{"compound": "AlSb", "space_group": "Immm", "method": "DFT-PBE", "density of electronic states g(E) within roughly 0.4 eV on either side of the Fermi level [states/eV per atom]": 0.352, "highest Gamma-point phonon wavenumber of the calculated cell [1/cm]": 229.9}
{"compound": "W5Ge3", "space_group": "P63/mcm", "method": "DFT-r2SCAN", "density of electronic states g(E) within roughly 0.4 eV on either side of the Fermi level [states/eV per atom]": 0.655}
{"compound": "HfCo6Ge6", "space_group": "P6/mmm", "system": "-0.8% uniaxial strain parallel to [1-100]", "method": "DFT-PBE", "density of electronic states g(E) within roughly 0.4 eV on either side of the Fermi level [states/eV per atom]": 0.735, "strain energy [meV/atom]": 0.726, "σ (uniaxial, tension positive) [GPa]": -2.078}
{"compound": "HfTi5N6", "space_group": "P-31m", "method": "DFT-PBE", "density of electronic states g(E) within roughly 0.4 eV on either side of the Fermi level [states/eV per atom]": 0.469}